Simulation summary

near-interfacial C-site Si in the SiO₂/4H-SiC(1-100) system (site coordinated to 4 Si in the 4H-SiC layer, at a distance of 2.1 Å from interface 2) was studied in HSE06 (remark: one site in one model; a metastable level; includes a wider rearrangement of the stack; its depth differs with its charge; this method missed its lab check), where its ε(+2/+1) − E_VBM, 4H-SiC equals 1.20 eV, its E_CBM − ε(+2/+1) in 4H-SiC equals 1.93 eV, its ε(+2/+1) − E_VBM, a-SiO₂ equals 3.70 eV and its E_CBM(a-SiO₂) − ε(+2/+1) equals 3.78 eV.